DFT results

With rev-vdW-DF2, we obtain for the reaction MoH2(EtCp)* → MoH2* + (EtCp)* on Mo(110) (remark: this method missed its lab check; a much lower path may exist; DFT didn't follow the whole path) an activation energy (E_a) relative to the adsorbed reactant state of 1.51 eV.

With optB88-vdW//rev-vdW-DF2, we obtain for the reaction Mo(N(CH3)2)(NH2)* → Mo(HN(CH3)2)(NH)* on Mo/N-terminated β-Mo2N(001) (remark: the same calculation in rev-vdW-DF2 missed its lab check) an activation energy (E_a) relative to the adsorbed reactant state of 2.13 eV.

Calculations on the reaction Ru(cymene)(chd)* → Ru(cyclo[C(CH(CH3)2)CHCHC(CH2)CHCH])(chd)* + H* on Ru(0001) precovered with 5.0 H per nm² (1.59 nm² cell, chd: 1,3-cyclohexadiene, cymene: p-cymene) with RPBE//rev-vdW-DF2 (remark: the search may have missed a lower arrangement of the layer; the reactant is unbound in this method, so this means little) yield an activation energy (E_a) relative to the adsorbed reactant state of 0.40 eV.

Calculations on the reaction acac* → CH3C(CH)O* + CH3CO* on Ir(111) (acac: acetylacetonate) with RPBE//rev-vdW-DF2 yield an activation energy (E_a) relative to the adsorbed reactant state of 0.36 eV.

With r²SCAN+rVV10//rev-vdW-DF2, we obtain for the elementary step CCO* + * → C2* + O* on Rh(111) (remark: the same calculation in rev-vdW-DF2 missed its lab check; the slab's lower magnetic state isn't used) an activation energy (E_a) relative to the adsorbed reactant state of 2.64 eV.

Calculations on *Al(CH3CH(CH2)CH3)2Br → *Al(CH3CH(CH2)CH3)Br + *CH3CH(CH2)CH3 over γ-TiAl(110) (Al-terminated) with RPBE//rev-vdW-DF2 yield an activation energy (E_a) relative to the adsorbed reactant state of 0.04 eV and an apparent activation energy relative to the gas-phase reactant of -0.07 eV.

With r²SCAN+rVV10//rev-vdW-DF2, we obtain for the reaction CHNHCHC* → CCHNHC* + H* on Ni(111) (remark: the same calculation in rev-vdW-DF2 missed its lab check) an activation energy (E_a) relative to the adsorbed reactant state of 0.46 eV.

Calculations on the reaction Al(C2H5)(acac)* → Al(acac)* + C2H5* on Al/Co-terminated CoAl(110) (acac: acetylacetonate) with rev-vdW-DF2 (remark: this method missed its lab check; the program warned about an electronic state) yield an activation energy (E_a) relative to the adsorbed reactant state of 0.77 eV.

With r²SCAN+rVV10//rev-vdW-DF2, we obtain for the dissociation step Br2* → 2Br* on the Si-terminated t-MoSi2(112) surface (remark: the same calculation in rev-vdW-DF2 missed its lab check; the path may rise further; only an estimate, as no saddle converged) an activation energy (E_a) relative to the adsorbed reactant state of 0.03 eV and an apparent activation energy relative to the gas-phase reactant of -1.54 eV.

Calculations on *HCN → *CH + *N on NiSi2(111) (Si-terminated) with r²SCAN+rVV10//rev-vdW-DF2 (remark: the same calculation in rev-vdW-DF2 missed its lab check; only an estimate, as no saddle converged) yield an activation energy (E_a) relative to the adsorbed reactant state of 2.38 eV and an apparent activation energy relative to the gas-phase reactant of 1.50 eV.

With r²SCAN+rVV10//rev-vdW-DF2, we obtain for the elementary step CH3C(O)2N* + * → CH3C(O)N* + O* on Cu(111) (remark: the same calculation in rev-vdW-DF2 missed its lab check) an activation energy (E_a) relative to the adsorbed reactant state of 0.08 eV.

Calculations on the reaction Mo(N(CH3)2)2* → Mo(N(CH3)2)* + N(CH3)2* on Si-terminated Mo3Si(110) with r²SCAN+rVV10//rev-vdW-DF2 (remark: the same calculation in rev-vdW-DF2 missed its lab check) yield an activation energy (E_a) relative to the adsorbed reactant state of 0.77 eV.

With rev-vdW-DF2, we obtain for the reaction SiH3Cl* → SiH2Cl* + H* on Si-terminated CoSi2(111) precovered with 5.4 SiCl per nm² (1.12 nm² cell) (remark: this method missed its lab check on clean surfaces' barriers; DFT didn't follow the whole path) an activation energy (E_a) relative to the adsorbed reactant state of 0.66 eV and a reverse E_a relative to isolated adsorbed products of 1.28 eV.

Calculations on the reaction CO* → C* + O* on Ni/Si-terminated NiSi(010) (axes b < a < c) with rev-vdW-DF2 (remark: this method missed its lab check) yield an activation energy (E_a) relative to the adsorbed reactant state of 1.16 eV and an apparent activation energy relative to the gas-phase reactant of -0.07 eV.

With r²SCAN+rVV10//rev-vdW-DF2, we obtain for the reaction CH3NH2* → CH3* + NH2* on Si-terminated TaSi2(10-12) (remark: the same calculation in rev-vdW-DF2 missed its lab check) an activation energy (E_a) relative to the adsorbed reactant state of 1.62 eV and an apparent activation energy relative to the gas-phase reactant of 0.49 eV.

Calculations on *Al(CH3)2F → *Al(CH3)2 + *F on Al3Ta(110) (Al-terminated) with optB88-vdW//rev-vdW-DF2 (remark: the same calculation in rev-vdW-DF2 missed its lab check) yield an activation energy (E_a) relative to the adsorbed reactant state of 0.65 eV and an apparent activation energy relative to the gas-phase reactant of -0.90 eV.